compound & system & functional & remark & result \\
\hline
amorphous In-Ga-Zn-O (In:Ga:Zn = 3:2:1) & Ga atom (bonded to 4 O at 1.80 to 1.93 Å), defect-free, quenched sample 1 & HSE06 on r2SCAN geometries & such values missed their lab check; a learned potential made the glass & quadrupole coupling C_Q of ⁷¹Ga 27.3 MHz \\
gaseous SnH2F2 & name: difluorodihydridotin & ωB97X-D3(BJ) & - & Sn-H distance (center to ligand) 1.686 Å; Sn-F distance (center to ligand) 1.911 Å; F-Sn-F angle 103 degrees; F-Sn-H angle 107 degrees; H-Sn-H angle 123 degrees \\
asymmetric 48.2° grain boundary (5 -7 1)/(-1 -1 1) (Σ15) in fcc Cu & - & PBEsol & not checked against measurements & grain boundary energy 0.9 J/m² \\
solid Ti(C5H5)(C3H3N2)Cl2 (C3H3N2 has SMILES c1cn[n-]c1) & molecular crystal, space group Pbca, 8 formula units per primitive cell & rev-vdW-DF2 & this method missed its lab check on differences between like compounds; this functional's sublimation energies depend on the pseudopotentials & static sublimation energy (no vibrations) 107.8 kJ/mol; sublimation enthalpy at 298 K (estimated as the static energy minus 2RT) 102.9 kJ/mol; energy to separate the crystal into unrelaxed molecules 111.9 kJ/mol; energy change of a free molecule on relaxing from its shape in the crystal -4.1 kJ/mol \\
Sn_Mo in the outermost atomic layer of Mo(110) & - & RPBE on rescaled rev-vdW-DF2 geometries & the same calculation in rev-vdW-DF2 missed its lab check on pure metals & substitution energy (Sn taken from solid α-Sn, Mo returned to solid Mo) -1.49 eV; segregation energy (from the like site 4.4 Å deep, negative if this site is favored) -2.25 eV \\
formation of adsorbed hydrogen and nitrogen atoms from adsorbed NH on silicon-terminated hexagonal MoSi$_{2}$(10-11) & - & harmonic transition-state theory on r2SCAN+rVV10//rev-vdW-DF2 & the same calculation in rev-vdW-DF2 missed its lab check on barriers & log10 of the forward rate constant in s⁻¹ (200 °C) -1.3; log10 of the forward rate constant in s⁻¹ (300 °C) 1.3; log10 of the forward rate constant in s⁻¹ (400 °C) 3.1; log10 of the backward rate constant in s⁻¹ (300 °C, per site at unit coverages) 5.3 \\
slab model of the tetragonal Hf$_{0.5}$Zr$_{0.5}$O$_{2}$ (110) surface (P42/nmc, free-standing, 7 cation layers) & indexed on a 3.6 × 3.6 × 5.2 Å cell, Hf and Zr in alternate planes, bare & r2SCAN+rVV10 & not checked against measurements; the film left that phase as it relaxed, and what it became depends on the search & mean cation Bader charge in cation layer 7 (counted from the face with the higher vacuum level) 2.60 e \\
CH2C(C)C(C)CH2O adsorbed on Ru(0001) & - & rev-vdW-DF2 & this method missed its lab check & formation energy (against CH4(g), H2O(g) and H2(g)) 5.86 eV \\
amorphous InGaZnO$_{4}$ with a low mass density of 5.24 g cm⁻³ & Zn atom (bonded to 4 O; 1.95 Å from the defect) at an O vacancy (charge +2; the missing O was bonded to 2 In, 1 Ga and 1 Zn; nearest metals Zn at 1.9 Å, Ga at 2.0 Å, In at 2.3 Å, In at 3.1 Å and In at 3.6 Å) & HSE06 on r2SCAN geometries & such values missed their lab check; a learned potential made the glass; includes a lasting rearrangement of the glass & quadrupole coupling C_Q of ⁶⁷Zn 28.3 MHz \\
CH$_{2}$CCHCCH adsorbed on the Al/Ni termination of NiAl(110) & - & optB88-vdW//rev-vdW-DF2 & the same calculation in rev-vdW-DF2 missed its lab check on binding energies & harmonic free energy of adsorption at 10 Pa (200 °C) -1.25 eV; harmonic free energy of adsorption at 10 Pa (300 °C) -0.93 eV; harmonic free energy of adsorption at 10 Pa (400 °C) -0.61 eV \\
a free-standing (001) film of 3 cation layers cut from polar orthorhombic (Pca21) ZrO2 & polar axis c, 1×2 cell, with 1 × (O²⁻ added on the positive face and O²⁻ taken off on the negative face) per 53 Å² cell & r2SCAN on r2SCAN+rVV10 geometries & not checked against measurements; it may have no barrier to the lower form; only metastable & surface energy (mean of both faces) 1.88 J/m2; energy relative to the bulk monoclinic (P21/c) phase 1096.4 meV per cation; vacuum level at the polarization's positive face minus that at its negative face 0.69 eV \\
the Σ13 (320)[001] symmetric tilt grain boundary in fcc Rh & - & r2SCAN & - & radius of the largest interstitial hole, to the nearest nucleus 2.16 Å \\